crystal	case	theory	shortest Er–O distance around Er (×3) [Å]	force constant k of the Er–O stretch (3 nearest O atoms) [eV/Å²]	separation between erbium and its 4th closest neighboring oxygen atom [Å]	Er–O stretching force constant for the 4th nearest O atom [eV/Å²]	distance from Er to each of its 5th through 6th closest O neighbors [Å]	bond-stretching force constant k between Er and its 5th through 6th closest O atoms [eV/Å²]
monoclinic gallium oxide	Er-on-Ga substitution (Er_Ga), neutral defect on the octahedrally coordinated Ga site	r2SCAN	2.13	8.9	2.24	4.8	2.27	3.6